DFT results

We ran r2SCAN + harmonic transition-state theory on diffusion of interstitial H in niobium disilicide (NbSi2) (space group P6222) (excluding tunneling effects, along an unspecified direction) (remark: not checked against measurements) and found that its DD/DH at 100 °C is 0.75, its DD/DH at 400 °C is 0.74 and its DD/DH at 800 °C is 0.73.